B3LYP-D3(BJ) predicts that SiH(NMe2)3, 140 °C has a saddle energy on oxide of 0.24 eV and a reaction energy on oxide of -0.83 eV.
r²SCAN+rVV10 predicts that orthorhombic AlGe6VO16 (Pmmm) has a formation energy of -2.13 eV per atom.
VASP (HSE06 single points, Freysoldt) gives three-coordinate oxygen vacancy neighboring scandium in HfO2 at a relative chemical potential Δμ(O) of −2.8 eV (remark: Fermi level 2 eV below the conduction edge) a formation energy of 2.46 eV.
r2SCAN predicts that Sn(TeO3)2 (P-3) has a magnetic moment of 0.00 μB per atom.